- hydroxylated wurtzite ZnO(0001), with 5.6 bridging OH per nm², reaction O-H* + RuCp2 → O-Ru(C5H5)* + CpH (RuCp2 = bis(cyclopentadienyl)ruthenium), 1.08 nm² cell: optB88-vdW//r2SCAN+rVV10 (remark: r2SCAN+rVV10 missed its lab check on barriers; the polar slab has an unscreened field) activation barrier from the adsorbed state 1.71 eV, ETS − E(separated reactants) 0.92 eV
- amorphous Al2O3 with 7.2 F per nm², reaction F* + Hf(MeCp)2Me(OMe) → OMe* + Hf(MeCp)2MeF (Hf(MeCp)2Me(OMe) = methoxo(methyl)bis(methylcyclopentadienyl)hafnium), 2.22 nm² cell: ωB97M-V//r2SCAN+rVV10 (remark: r2SCAN+rVV10 missed its lab check on barriers; a higher saddle may lie on the way; one patch of a glass that a learned potential made; the slab has a lower form) activation barrier from the adsorbed state 1.24 eV, ETS − E(separated reactants) -1.14 eV
- Si(100)-(2×1), with one OH and one H on each dimer, and every OH on the same side of the row, reaction Si-H* + MoCl5 → Si-MoCl4* + HCl, 1.18 nm² cell: HSE06-D3(BJ)//r2SCAN+rVV10 (remark: r2SCAN+rVV10 missed its lab check on barriers; a lower path may exist; a lower, reacted state exists; includes a surface proton's move; its electronic state is in doubt) activation barrier from the adsorbed state 1.40 eV
- hydroxylated SiO₂(101) in the α-cristobalite phase with 4.9 single (Q³) silanol sites per nm², reaction O-H* + Mo(PhEt)2 → O-Mo(PhEt)(PhEt·H)* (Mo(PhEt)2 = bis(ethylbenzene)molybdenum), cell footprint 1.63 nm²: optB88-vdW//r2SCAN+rVV10 (remark: r2SCAN+rVV10 missed its lab check on barriers; a lower path may exist) activation barrier from the adsorbed state 1.36 eV, ETS − E(separated reactants) 0.15 eV